Computed values

## gaseous ZrCp(NH2), name: amido(cyclopentadienyl)zirconium
ωB97M-V//ωB97X-D3(BJ) results
weight of Zr-centered 4d orbitals in the vertical-ionization hole orbital: 49 %
weight of Zr-centered 5s orbitals in the vertical-ionization hole orbital: 45 %
hole-orbital RMS radius (vertical ionisation): 1.9 Å

## gaseous Zr(MeCp)2(OMe), name: methoxobis(methylcyclopentadienyl)zirconium
ωB97M-V//ωB97X-D3(BJ) results
weight of Zr-centered 4d orbitals in the vertical-ionization hole orbital: 76 %
weight of Zr-centered 5s orbitals in the vertical-ionization hole orbital: 11 %
weight of C-centered 2p orbitals in the vertical-ionization hole orbital: 10 %
hole-orbital RMS radius (vertical ionisation): 1.7 Å

## gaseous Zr(MeCp)2, name: bis(methylcyclopentadienyl)zirconium
ωB97M-V//ωB97X-D3(BJ) results
weight of Zr-centered 4d orbitals in the vertical-ionization hole orbital: 78 %
weight of C-centered 2p orbitals in the vertical-ionization hole orbital: 18 %
hole-orbital RMS radius (vertical ionisation): 1.8 Å

## gaseous ZrHF2, name: difluorohydridozirconium
ωB97M-V//ωB97X-D3(BJ) results
weight of Zr-centered 4d orbitals in the vertical-ionization hole orbital: 64 %
weight of Zr-centered 5s orbitals in the vertical-ionization hole orbital: 30 %
weight of the vertical-ionisation hole orbital outside the span of the occupied free-atom shells: 4 %
hole-orbital RMS radius (vertical ionisation): 1.6 Å

## gaseous ZrMe(OMe), name: methoxo(methyl)zirconium
ωB97M-V//ωB97X-D3(BJ) results
remark: a ground state's spin is unsure
weight of Zr-centered 4d orbitals in the vertical-ionization hole orbital: 92 %
weight of the vertical-ionisation hole orbital outside the span of the occupied free-atom shells: 7 %
hole-orbital RMS radius (vertical ionisation): 1.4 Å

## gaseous ZrF(NMe2)2, name: bis(dimethylamido)fluorozirconium
ωB97M-V//ωB97X-D3(BJ) results
weight of Zr-centered 4d orbitals in the vertical-ionization hole orbital: 64 %
weight of Zr-centered 5s orbitals in the vertical-ionization hole orbital: 32 %
hole-orbital RMS radius (vertical ionisation): 1.7 Å

## gaseous ZrF2(NH2), name: amidodifluorozirconium
ωB97M-V//ωB97X-D3(BJ) results
weight of Zr-centered 4d orbitals in the vertical-ionization hole orbital: 62 %
weight of Zr-centered 5s orbitals in the vertical-ionization hole orbital: 34 %
hole-orbital RMS radius (vertical ionisation): 1.6 Å

## gaseous ZrCl2(NEt2), name: dichloro(diethylamido)zirconium
ωB97M-V//ωB97X-D3(BJ) results
weight of Zr-centered 4d orbitals in the vertical-ionization hole orbital: 70 %
weight of Zr-centered 5s orbitals in the vertical-ionization hole orbital: 25 %
weight of the vertical-ionisation hole orbital outside the span of the occupied free-atom shells: 5 %
hole-orbital RMS radius (vertical ionisation): 1.6 Å